| compound | space group | system | theory | remark | result |
|---|---|---|---|---|---|
| CdHgSeTe | P-4m2 | S substituting for Te (next to 4 Hg), 1 in 8 | PBEsol+D3(BJ) | - | energy of substitution -0.56 eV |
| BiInNi2 | P-6m2 | Ge_Bi (site 1 of 2), on 1 of 9 sublattice sites | GGA-PBEsol | - | DOS near E_F (about ±0.4 eV) 0.637 states/eV per atom |
| ordered Ga0.4Al0.6P0.2Sb0.3As0.5 | C2 | - | HSE | - | theoretical band gap 1.64 eV |
| Al2In4N4PSb | Cm | - | MACE-MPA-0 (machine-learned potential) | - | volume 18.0 Å3/atom |
| ZnSb2 | P43212 | (001) surface, 10.5 Å film | r²SCAN | - | electron affinity χ 3.64 eV |
| Li2NaSb | Fm-3m | neutral Li_Sb, vs. pure elements, 32 atoms/cell | PBEsol+D3(BJ) | doubtful: it includes the strain energy of another functional's geometry | E_f 3.69 eV |
| CuLa3S7Si | P6_3 | - | PBEsol0 | - | theoretical maximum gap around the Fermi energy 3.265 eV; theoretical occupied-unoccupied gap 3.265 eV |
| Ge9SiSn2 | P3m1 | Ga_Ge (site 7 of 9), on 1 of 36 sublattice sites | LDA | doubtful: it includes the strain energy of another functional's geometry | energy of substitution 0.00 eV |